Simulation summary

At the r2SCAN+rVV10 level, the reaction AlCl2* + F* + HCl(g) → AlCl3* + HF(g) at a top Al atom (originally bonded to 3 O and 3 F) on fluorinated α-Al2O3(0001) with 15.3×10¹⁴ F/cm² (surface area of 1.37 nm² per cell) (remark: not checked against measurements; a state may be metastable) shows a reaction energy of the ligand's uptake of 1.44 eV.